First-principles data

Within CCSD(T)//ωB97X-D3(BJ), the gas-phase dissociative electron attachment e⁻ + MoCp(NO) → Mo(NO) + Cp⁻ (remark: not checked against measurements; some of this molecule's thresholds have a large triples correction; a ground state's spin is unsure) is found to have a thermochemical threshold at 0 K of 2.00 eV. the gas-phase dissociative electron attachment e⁻ + YCl2(OiPr) → YCl(OiPr) + Cl⁻ was studied in CCSD(T)//ωB97X-D3(BJ) (remark: not checked against measurements), where its thermochemical threshold at 0 K equals 1.77 eV. the gas-phase dissociative ionization e⁻ + MnCp(CO)2(NH3) → Mn(CO)2(NH3) + Cp⁺ + 2 e⁻ was studied in PBE0-D3(BJ)//ωB97X-D3(BJ) (remark: not checked against measurements; the double hybrid and the other functionals disagree), where its thermochemical threshold at 0 K equals 11.87 eV. gas-phase PH3⁺ formation via e⁻ + Ru(CO)3(PH3) → Ru(CO)3 + PH3⁺ + 2e⁻ was studied in CCSD(T)//ωB97X-D3(BJ) (remark: not checked against measurements; some of this molecule's thresholds have a large triples correction), where its thermochemical threshold at 0 K equals 11.41 eV. the gas-phase ion-pair formation e⁻ + AsCl2(hmds) → AsCl2⁻ + hmds⁺ (rearranged) + e⁻ (hmds: bis(trimethylsilyl)amido) was studied in PBE0-D3(BJ)//ωB97X-D3(BJ) (remark: not checked against measurements; a ground state's spin is unsure), where its thermochemical threshold at 0 K equals 7.08 eV. Within r²SCAN-D4//ωB97X-D3(BJ), the gas-phase dissociative electron attachment e⁻ + V(NtBu)H3 → VH3⁻ + NtBu (remark: not checked against measurements; the double hybrid and the other functionals disagree) is found to have a thermochemical threshold at 0 K of 3.04 eV. Within B2GP-PLYP-D3(BJ)//ωB97X-D3(BJ), the gas-phase dissociative electron attachment e⁻ + HfH(NMe2)2 → HfH(NMe2) + NMe2⁻ (remark: not checked against measurements; the spin-orbit correction may lower a closed shell slightly too much) is found to have a thermochemical threshold at 0 K of 3.62 eV. Within CCSD(T)//ωB97X-D3(BJ), the gas-phase dissociative electron attachment e⁻ + NbCl5(AsH3) → NbCl5⁻ + AsH3 (remark: not checked against measurements) is found to have a thermochemical threshold at 0 K of -2.79 eV. Within r²SCAN-D4//ωB97X-D3(BJ), the gas-phase dissociative electron attachment e⁻ + SbMe2(OSiMe3) → SbMe2⁻ + OSiMe3 (remark: not checked against measurements) is found to have a thermochemical threshold at 0 K of 2.76 eV. Within PBE0-D3(BJ)//ωB97X-D3(BJ), the gas-phase dissociative electron attachment e⁻ + Pd(MeCp)(allyl) → Pd(allyl)⁻ (rearranged) + MeCp (remark: not checked against measurements) is found to have a thermochemical threshold at 0 K of 2.13 eV. the gas-phase dissociative electron attachment e⁻ + PdF(hfac) → Pd(hfac) + F⁻ (hfac: hexafluoroacetylacetonato) was studied in B2GP-PLYP-D3(BJ)//ωB97X-D3(BJ) (remark: not checked against measurements), where its thermochemical threshold at 0 K equals -0.28 eV. Within B2GP-PLYP-D3(BJ)//ωB97X-D3(BJ), the gas-phase dissociative ionization e⁻ + Sn(tBu)(NMe2) → Sn(tBu) + NMe2⁺ (rearranged) + 2 e⁻ (remark: not checked against measurements) is found to have a thermochemical threshold at 0 K of 8.45 eV. the gas-phase dissociative electron attachment e⁻ + MnEt(CO)5 → MnEt(CO)4⁻ (rearranged) + CO was studied in PBE0-D3(BJ)//ωB97X-D3(BJ) (remark: not checked against measurements), where its thermochemical threshold at 0 K equals -0.54 eV. the gas-phase dissociative ionization e⁻ + Mg(EtCp)(NH2) → Mg(EtCp)⁺ + NH2 + 2 e⁻ was studied in r²SCAN-D4//ωB97X-D3(BJ) (remark: not checked against measurements), where its thermochemical threshold at 0 K equals 9.80 eV. the gas-phase dissociative ionization e⁻ + Hf(OMe)3(OSiMe3) → Hf(OMe)2(OSiMe3) + OCH3⁺ (rearranged) + 2 e⁻ was studied in ωB97M-V//ωB97X-D3(BJ) (remark: not checked against measurements), where its thermochemical threshold at 0 K equals 12.31 eV. the gas-phase dissociative ionization e⁻ + MnEt(CO)5 → MnEt(CO)4⁺ + CO + 2 e⁻ was studied in PBE0-D3(BJ)//ωB97X-D3(BJ) (remark: not checked against measurements; the double hybrid and the other functionals disagree), where its thermochemical threshold at 0 K equals 8.81 eV. Within CCSD(T)//ωB97X-D3(BJ), the gas-phase dissociative electron attachment e⁻ + WF5(NH2) → WF4(NH2) + F⁻ (remark: not checked against measurements) is found to have a thermochemical threshold at 0 K of 1.03 eV. Within CCSD(T)//ωB97X-D3(BJ), the gas-phase DEA channel AlBr3(py) + e⁻ → Br⁻ + AlBr2(py) (py: pyridine) (remark: not checked against measurements) is found to have a thermochemical threshold at 0 K of 1.31 eV. the gas-phase dissociative ionization e⁻ + VCp(OH) → V(OH) + Cp⁺ + 2 e⁻ was studied in r²SCAN-D4//ωB97X-D3(BJ) (remark: not checked against measurements), where its thermochemical threshold at 0 K equals 12.65 eV. the gas-phase dissociative ionization e⁻ + BMe2Ph → BMe2 + Ph⁺ + 2 e⁻ was studied in PBE0-D3(BJ)//ωB97X-D3(BJ) (remark: not checked against measurements), where its thermochemical threshold at 0 K equals 13.07 eV. Within B2GP-PLYP-D3(BJ)//ωB97X-D3(BJ), the gas-phase dissociative ionization e⁻ + S(OiPr)2 → S(OiPr) + OiPr⁺ (rearranged) + 2 e⁻ (remark: not checked against measurements) is found to have a thermochemical threshold at 0 K of 8.31 eV. Within r²SCAN-D4//ωB97X-D3(BJ), the gas-phase dissociative electron attachment e⁻ + MnCp(CO)2(N2) → MnCp(CO)2⁻ + N2 (remark: not checked against measurements; the double hybrid and the other functionals disagree) is found to have a thermochemical threshold at 0 K of -0.34 eV. the gas-phase dissociative ionization e⁻ + MoCp(OH)2 → Mo(OH)2⁺ + Cp + 2 e⁻ was studied in CCSD(T)//ωB97X-D3(BJ) (remark: not checked against measurements; a ground state's spin is unsure), where its thermochemical threshold at 0 K equals 10.69 eV. Within CCSD(T)//ωB97X-D3(BJ), the gas-phase dissociative ionization e⁻ + PMe2(NHtBu) → PMe(NHtBu) + CH3⁺ + 2 e⁻ (remark: not checked against measurements) is found to have a thermochemical threshold at 0 K of 12.75 eV.